crystal	space group	case	method	remark	result
zinc-blende GaP	F-43m, no. 216	Ga self-interstitial, total magnetic moment 1 μB for q = 0 and 0 μB for q = -1	HISS	one charge is never the lowest (negative U); this method missed its lab check	(0/−) charge transition level above the VBM 1.92 eV; (0/−) charge transition level below the CBM 0.62 eV
Zn-W codoped zincblende GaN with 25% and 8.33% of the cations replaced, respectively	-	unstressed, disorder represented by a single Ga32Zn12W4N48 quasirandom cell	DFT (PBEsol)	not checked against measurements	unit-cell edge length a 4.543 angstrom
a-HfO2-coated a-Al2O3	-	O atom (bonded to 3 Al at 1.80 to 1.82 Å; 2.4 Å from the defect's centre; 3.9 Å into the amorphous Al2O3 from the other interface) at an O vacancy (charge 0; 5.1 Å into the amorphous Al2O3 from the interface) in a stack	HSE06 hybrid DFT	one small model of the interface	ground-state intrinsic atomic orbital charge q_IAO of O -0.90 e
wurtzite GaN	P63mc, no. 186	complex of B at the Ga position and a N self-interstitial, charge +2, Cs symmetry, local vibrational mode: the highest of 11, shared by the defect's B and N	PBEsol at r2SCAN's lattice	-	harmonic wavenumber ν̃ 1332 1/cm